Computed values

1. ordered TiPtGe0.5Si0.5 (space group #160), P_Si defect, substitution level 1/4: GGA-PBEsol substitution energy 0.94 eV
2. ordered Cs1.5Rb0.5LiInCl6 (space group #160): PBEsol+D3(BJ) (remark: doubtful: it includes the strain energy of another functional's geometry) formation energy -1.84 eV/atom
3. (010) Ge5SiW3 surface (space group #42), 14.1 Å thin film: GGA-PBE mean distance to the nearest neighbour 2.599 Å, distance between the film's outermost nuclei 12.11 Å, shortest distance between two atoms 2.500 Å
4. Ag-In-Sn compound Ag6InSn (space group #123), Zn_Sn defect, substitution level 1/4: GGA-PBEsol (remark: doubtful: it includes the strain energy of another functional's geometry) substitution energy 0.15 eV
5. Br3Cs2I3Zr (space group #160), neutral V_Zr defect, supercell size: 36 atoms: GGA-PBEsol net spin moment of the cell 2 μB, largest spin moment on one atom 0.608 μB
6. CdHgZn2S4 (space group P3m1), (11-20) surface, 6.0 Å film: GLLB-SC calculated band gap 3.42 eV
7. (110) cubic F6K2Si surface, 11.7 Å thin film: GGA-PBE surface energy 0.17 J/m2
8. (100) Al2AsInP2 surface (space group #44), 6.0 Å thin film: PBE0@PBE electron affinity 4.38 eV
9. Co-Au compound CoAu (space group #123): TPSS volume 14.3 Å³/atom
10. (010) O7Sc2SiTi surface (space group #8), 8.8 Å thin film: GGA-PBEsol ionization energy 6.27 eV
11. orthorhombic MgN2Si: r²SCAN calculated widest gap near the Fermi level 4.745 eV, calculated gap between filled and empty levels 4.745 eV; vs experiment: band gap 5.6 eV (X-ray emission and absorption)
12. LiBeAs (lithium beryllium arsenide) (space group #129): HSE06@PBE calculated smallest direct gap 1.950 eV
13. Zr2Ti2NbN5 (zirconium titanium niobium nitride) (space group #12): GGA-PBEsol volume 10.6 Å³/atom
14. Ti2NbTa2C5 (space group Cm), neutral Ti vacancy (site 2 of 2), 30-atom cell, from the pure elements: PET-OMAD-S (machine-learned potential) formation energy 6.37 eV
15. (11-20) ilmenite BiNaO3 surface (space group #148), 11.2 Å thin film: r²SCAN mean distance to the nearest neighbour 2.117 Å, distance between the film's outermost nuclei 10.65 Å, shortest distance between two atoms 1.957 Å
16. WMoSe3Te (space group Pmn21), sheet, 1 layer: rev-vdW-DF2 calculated band gap 1.34 eV